First-principles data

When intermetallic Ti$_3$FePd$_{12}$ (space group P-6m2) is calculated with DFT (r2SCAN), the G is 80 GPa and the E is 212 GPa.

We ran the study of adsorption in HSE06+D4 (starting from r²SCAN's structures) on the (100) facet of Ca$_6$HfO$_8$ (calcium hafnium oxide) (space group Fm-3m) and found that its F adsorption energy (HSE06+D4) is -1.154 eV.

When K$_2$HgGeS$_4$ (space group I-42m) is calculated with r²SCAN+rVV10, the calculated electronic band gap is 2.55 eV.

When Rb$_6$AlSb$_3$ (rubidium aluminum antimonide) (space group P2$_1$/m) is calculated with r²SCAN+rVV10, the calculated electronic band gap is 0.73 eV.

We ran hybrid DFT (HSE06) on pyroxene SrMnGe$_2$O$_6$ and found that its formation energy per atom is -2.13 eV atom⁻¹.

When PbYO (lead yttrium oxide) (space group P4/nmm) is calculated with DFT (r2SCAN), the formation energy per atom is -2.33 eV atom⁻¹.

We ran r²SCAN+rVV10 on the (010) facet of Er$_6$CoTe$_2$ (erbium cobalt telluride) (space group Amm2) and found that its WF is 3.15 eV.

We ran DFT (PBEsol) on a He$_{i}$ center in MnP-type CrP and found that its binding energy for single-He insertion is -4.33 eV, its effective volume of one added helium atom is 7.0 Å3 and its change in total magnetization of the cell upon insertion of one He atom is 0.00 μB.

We ran DFT (r2SCAN) on the (10-12) facet of Fe$_5$Si (iron silicide) (space group P-3m1) and found that its surface energy σ is 2.42 J m-2.

When Mn$_5$B$_6$ (manganese boride) (space group Cmmm) is calculated with r²SCAN+rVV10, the calculated density is 6.28 g cm⁻³, the decomposition energy ΔE$_d$ (compound minus competing phases) is 19 meV atom⁻¹, the cohesive energy is 5.45 eV atom⁻¹ and the N(E$_F$) is 0.29 per eV per atom.

We ran DFT (r2SCAN) on a (001)-oriented Zr$_6$C$_2$O surface (space group Pnnm) and found that its surface energy σ is 1.98 J m-2.

When In24As7PO56 (space group C2) is calculated with DFT (r2SCAN), the calculated density is 7.03 g cm⁻³, the decomposition energy ΔE$_d$ (compound minus competing phases) is 44 meV atom⁻¹ and the cohesive energy is 4.42 eV atom⁻¹.